DFT results

When orthorhombic Ba1 Li1 O3 Y1 in Cmcm, No. 63 is calculated with hybrid DFT (HSE06), the calculated minimum direct band gap is 4.74 eV and the calculated band-gap energy (incl. SOC) is 4.53 eV.

When cubic Ca6 Hf1 O8 in Fm-3m, No. 225 is calculated with GW (G0W0@r2SCAN), the calculated minimum direct band gap is 6.99 eV, the renormalisation factor Z at the valence-band maximum is 0.78, the quasiparticle residue at the bottom of the conduction band is 0.84, the calculated band-gap energy (incl. SOC) is 6.95 eV and the calculated SOC-corrected minimum direct gap is 6.95 eV.

When orthorhombic Bi1 Cu1 S3 in Pnma, No. 62 is calculated with hybrid DFT (HSE06), the calculated minimum direct band gap is 1.09 eV, the calculated band-gap energy (incl. SOC) is 0.26 eV and the calculated SOC-corrected minimum direct gap is 0.26 eV.

When Tl2HfSb2O6 in C2/m is calculated with hybrid DFT (HSE06), the calculated minimum direct band gap is 1.82 eV, the calculated band-gap energy (incl. SOC) is 1.25 eV and the calculated SOC-corrected minimum direct gap is 1.73 eV.